First-principles data

We ran r2SCAN+rVV10//rev-vdW-DF2 on SiH(CH₃)₃(ads) → SiH(CH₃)₂(ads) + CH₃(ads) on I-covered Mo(110), initial I coverage 5.3 atoms nm⁻² (1.12 nm² cell) (remark: the same calculation in rev-vdW-DF2 missed its lab check on clean surfaces' barriers; the barrier may be too high, as the path starts above the reactants' lowest state; the layer rearranges into a higher form than its reference, and a lower one may exist; only an estimate, as no saddle converged) and found that its activation barrier from the adsorbed reactant is 1.00 eV, its energy of the transition state relative to the gas-phase reactant is 0.64 eV and its energy of the transition state less that on the clean surface, both relative to the gas is 0.57 eV.

When the surface reaction Ru(acac)2(CO)₂* -> Ru(acac)(CO)₂* + acac* on the (0001) surface of Ru precovered with 5.0 CH₃ per nm² (1.59 nm² cell, acac: acetylacetonate) is calculated with r2SCAN+rVV10//rev-vdW-DF2 (remark: the same calculation in rev-vdW-DF2 missed its lab check on clean surfaces' barriers), the activation barrier from the adsorbed reactant is 1.55 eV.

We ran r2SCAN+rVV10//rev-vdW-DF2 on the reaction Ir(EtCp)(chd)* → Ir(chd)* + (EtCp)* on Ir(211) precovered with 5.5 H per nm² (1.82 nm² cell, chd: 1,3-cyclohexadiene) (remark: the same calculation in rev-vdW-DF2 missed its lab check on clean surfaces' barriers; an adsorbate's ring lies on the surface, and has nearly left its metal) and found that its activation barrier from the adsorbed reactant is 0.18 eV.